{"formula": "Si3N4 on (001) silicon", "case": "N atom (bonded to 3 Si at 1.72 to 1.78 Å; 4.2 Å from the defect's centre; 0.3 Å into the amorphous Si3N4 from the interface) at a Si vacancy (charge -1; spin moment 1 μB; 3.8 Å into the Si from the interface) in a stack", "xc": "PBEsol ΔSCF on HSE06 geometries", "remark": "atoms' shifts narrowly missed their lab check; one small model of the interface; atoms move off their sites", "initial-state part of the N 1s shift (relative to the same atom without the defect) [eV]": -0.29, "final-state (screening) part of the N 1s shift (relative to the same atom without the defect) [eV]": -0.06}
{"formula": "OH/H-terminated Si0.5Ge0.5(100) (OH on Si and H on Ge of each dimer, alternating sides along the row)", "case": "N atom (in F2N; bonded to 2 F, and to Ge of the surface) of reacted NF3 (split into F2N (on Ge) and F (on Si)), surface coverage 0.82 nm⁻²", "xc": "r2SCAN ΔSCF on r2SCAN+rVV10 geometries", "remark": "not checked against measurements; one random arrangement of the alloy; other products may be lower", "initial-state part of the N 1s shift (relative to N bonded to 3 F in gaseous NF3) [eV]": -4.16}